First-principles data

Formula, System, Theory, Remark, Vertical level above valence band of amorphous InGaZnO4 (charge +1 to +2) [eV], Relaxation energy after the vertical transition (charge +1 to +2) [eV], Mass-weighted displacement ΔQ between the charge states (+2/+1) [amu^½ Å]
interstitial Zn near the interface of amorphous SiO2 on amorphous InGaZnO4 (model 2), "0.7 Å into the amorphous SiO2 from interface 1, bonded to 4 O at charge +2, bonded to 4 O at charge 0", HSE06, one site in one model; one charge is only metastable; includes a wider rearrangement of the stack; this method missed its lab check; includes rebonding, 0.91, 2.37, 15.1